compound; space group; case; theory; remark; result
As3Nb7P5Ta; No. 5; neutral As vacancy (next to 6 Nb), vs. pure elements, 32 atoms/cell; optB88-vdW; doubtful: it includes the strain energy of another functional's geometry; formation energy 3.51 eV
MgNi2Pd2Pt4; No. 44; -; BLYP; -; "density of states within about 0.4 eV of the Fermi level 1.185 states/eV per atom; spin polarisation near the Fermi level -15.10 %; largest spin moment on one atom 0.393 μB"
Ta4W3Mo; Pmmm; -; DFT-HSE06; -; density of states within about 0.4 eV of the Fermi level 0.666 states/eV per atom
GaPd2Sr; No. 166; neutral Sr vacancy (16-fold site), simulation box of 48 atoms; DFT (LDA); -; density of states within about 0.4 eV of the Fermi level 0.404 states/eV per atom